Calculated properties

Crystal & Symmetry & System & Method & Calculated band gap [eV] & experiment \\
\hline
ClI$_2$KSn & P4/mmm, No. 123 & at 4 GPa & PBEsol+D3(BJ) & 0.00 & - \\
C$_3$GeSi$_4$ & R3m, No. 160 & - & SCAN & 0.00 & - \\
Ag$_2$AsIPb & P3m1, No. 156 & - & rev-vdW-DF2 & 0.41 & - \\
zirconium disulfide (ZrS$_2$) & P4$_2$/nmc, No. 137 & - & PBE & 0.76 & ZrS2 (phase not stated): band gap = 1.68 eV (indirect) \\